DFT results

bare NiAl(110), surface Al atom (bonded to 6 Ni and 2 Al, and to N of the adsorbate; 0.2 Å above the adsorbate-free surface's top heavy atom) beside intact adsorbed pyridine, coverage 1.08 per nm² by PBEsol ΔSCF on r2SCAN+rVV10 geometries (remark: its lab check passed, but had no case like this) => Al 2p3/2 BE shift from the substrate signal 0.31 eV